First-principles data

crystal	symmetry	system	functional	remark	result	experiment
zinc oxide ZnO	No. 61	-	r2SCAN+D4	-	calculated VBM–CBM gap 1.3 eV	ZnO (phase not stated): band gap = 3.2 eV (probably optical gap)
scandium niobium carbide ScNbC$_2$	No. 194	La$_\text{Sc}$, 1 in 8	HSE06 hybrid DFT	-	substitution energy E$_{sub}$ 2.4 eV	-
Po	No. 221	-	DFT (PBEsol)	-	bulk modulus B 53 GPa	-
Rb$_2$K$_2$Mg$_4$Bi$_3$Sb	No. 107	-	PET-OMAD-S (machine-learned potential)	-	E$_f$ -0.5 eV per atom	-
Sn2Si3	I-4m2	neutral Si vacancy (site 3 of 3), 30-atom cell, Si-rich	DFT (PBEsol)	-	ΔE$_f$ 1.5 eV	-
francium lutetium sulfide FrLuS$_2$	No. 166	-	r2SCAN+SOC	-	calculated VBM–CBM gap 2.3 eV	-
Ti$_2$Sn$_3$S$_6$Se$_4$	No. 2	N$_\text{S}$ (next to 1 Ti), 1 in 12	r2SCAN+rVV10	doubtful: it includes the strain energy of another functional's geometry	substitution energy E$_{sub}$ 2.0 eV	-
copper tungsten oxide Cu$_2$WO$_5$	No. 12	-	BLYP	-	maximum local spin moment 0.013 μB	-
tantalum nickel germanide Ta$_2$NiGe	No. 11	-	r2SCAN meta-GGA	-	density of states within about 0.2 eV of the Fermi energy 0.709 states/eV per atom	-
Ti3InN	Cmmm	B substituting for N, 1 in 6	r2SCAN meta-GGA	-	substitution energy E$_{sub}$ 3.0 eV	-
TiRu$_3$Al$_2$ intermetallic	-	film, in (010) orientation,, about 13 Å thick ({110} on the underlying cubic axes)	DFT (PBEsol)	-	density of states within about 0.2 eV of the Fermi energy 0.796 states/eV per atom	-
Rh$_5$Al intermetallic	No. 123	-	HSE06 hybrid DFT	-	calculated VBM–CBM gap 0.0 eV	-